[DFT (r2SCAN)] MgTa2O6 (space group Pbcn): formation energy = -3.1 eV per atom
[hybrid DFT (HSE06)] Hg(HF)(OH)F (space group P2_1): computed VBM–CBM gap = 3.5 eV
[DFT (r2SCAN)] FeNi2Zn (space group Pmma): mean atomic volume = 12 Å3/atom
[DFT (r2SCAN)] Li15Au4 (space group I-43d): total magnetic moment per atom = 0.0 μB per atom
[DFT (r2SCAN)] NbPd3Te (space group Pmmn): incompressibility = 48 GPa
[DFT (r2SCAN)] RbHf5N6 (space group P-6m2): rigidity modulus = 114 GPa, Young's modulus = 284 GPa
[hybrid DFT (HSE06)] (NH4)2CsAgZn4F12 (space group Pm): computed minimum direct band gap = 5.38 eV, computed E_g^SOC = 5.13 eV
[r2SCAN+rVV10] Ca3LaCu3O6Cl2 (space group I4mm): incompressibility = 100 GPa
[SCAN] SrLaAlGeO6 (space group R3): total magnetic moment per atom = 0.0 μB per atom
[DFT (r2SCAN)] Zr3CoSi3 (space group Pnma): mean E_vac for a set of vacancies = 2.10 eV
[DFT (r2SCAN)] CrSnF7 (space group Imma): incompressibility = 32 GPa
[r2SCAN+rVV10] (041) HoErOsB6 surface (space group Pbam): surface formation energy = 2.8 J/m2
[DFT (r2SCAN)] La2SiO (space group R-3m): total magnetic moment per atom = 0.0 μB per atom
[DD-r2SCANH] β-Si3N4: computed VBM–CBM gap = 7.0 eV [experimental value: Si3N4 (amorphous): band gap = 5.0 eV (approximate value)]
[r2SCAN+U] A-site-ordered perovskite LaCu3Fe4O12: formation energy = -1.6 eV per atom
[GW (G₀W₀@r2SCAN)] half-Heusler ScPtSb (space group F-43m), start: r²SCAN: computed VBM–CBM gap = 0.8 eV
[DFT (r2SCAN)] PdAlO4 (space group I4_1md): largest site-resolved magnetic moment = 0.20 Bohr magnetons, saturation magnetisation μ_0M_s = 0.20 T, Fermi-level spin polarization magnitude = 100 %, energy gain of the FM state over the most stable alternative spin configuration = 45 meV per magnetic atom
[hybrid DFT (HSE06)] Cu2AlBS4 (space group I-4): mean atomic volume = 16 Å3/atom
[DFT (r2SCAN)] RbK2In3O6 (space group P-3m1): mean atomic volume = 15 Å3/atom
[DFT (r2SCAN)] (112) Ni12Cu2Al13Ge2 surface (space group P4/m), spin polarisation off: surface formation energy = 1.7 J/m2
[the study of doping limits (r2SCAN, against HSE06's band edges)] NaSbS2 (space group P1): p-type doping limit above the VBM = 1.29 eV, n-type doping limit (E_CBM − E_F) = 0.76 eV, min(n-type doping limit below CBM, p-type doping limit above VBM) = 0.76 eV
[DFT (r2SCAN)] SiO2 (space group Ia-3d): rigidity modulus = 30 GPa, Young's modulus = 81 GPa [experimental value: SiO2 (amorphous, fused quartz): shear modulus = 31 GPa (293 K); SiO2 (amorphous, vitreous): Young's modulus = 73 GPa (298 K)]
[learned potential, on a structure that it relaxed and DFT didn't] (001) Ru3Ga surface (space group C2/m), slab: large: adsorption energy of CO predicted by a machine-learned interatomic potential on its own optimized structure, with no DFT optimization = -1.06 eV
[DFT (r2SCAN)] SrGeN2 (space group Pbca): total magnetic moment per atom = 0.0 μB per atom
[DFT (r2SCAN)] (211) Ir2Si surface (space group P4/nmm): surface formation energy = 1.7 J/m2
[r2SCAN+U] Ca16SmCu31O64 (space group P-1) (remark: 4f moments left out): total magnetic moment per atom = 0.0 μB per atom
[DFT (r2SCAN)] BaZr4N5 (space group C2/m): rigidity modulus = 86 GPa, Young's modulus = 201 GPa
[DFT (r2SCAN)] Sr2C3 (space group C2/m): ρ = 4.03 g/cm^3, energy relative to the most stable decomposition products = -45 meV atom⁻¹, atomization energy per atom = 5.46 eV per atom
[r2SCAN+rVV10] Cs5RbPtTe2 (space group Pnma), (610) surface: surface formation energy = 0.3 J/m2
[DFT (r2SCAN)] Mg3Nb2O8 (space group C2/m): mean atomic volume = 12 Å3/atom
[DFT (r2SCAN)] Na4Ta3B8 (space group P-3m1): total magnetic moment per atom = 0.0 μB per atom
[r2SCAN+rVV10] PbCd9Be10Te20 (space group I-4): ρ = 5.69 g/cm^3, energy relative to the most stable decomposition products = 45 meV atom⁻¹, atomization energy per atom = 3.04 eV per atom